Calculated properties

Calculations on Hf₂N₂Se (space group Immm, orthorhombic) with PET-MAD-S 1.6 (machine-learned potential) yield a cell volume per atom of 17.5 Å³ per atom.
Calculations on Cs₃K₂CuSb₂ (space group C2/m, monoclinic) with DFT (r2SCAN) yield a cell volume per atom of 40.3 Å³ per atom.